Calculated properties

H interstitial near the amorphous Al2O3/amorphous SiO2 interface, within amorphous Al2O3, 2.5 Å off interface 2, attached to 1 O in charge state q = +1, to 2 Al in charge state q = -1 by DFT-HSE06 (remark: one site in one model; its depth differs with its charge; this method missed its lab check) → (+1/-1) charge transition level above the VBM of amorphous Al2O3 3.64 eV, CTL (+1/-1) depth below the a-Al2O3 CBM 1.80 eV, (+1/-1) charge transition level above the VBM of amorphous SiO2 4.12 eV, CTL (+1/-1) depth below the a-SiO2 CBM 3.35 eV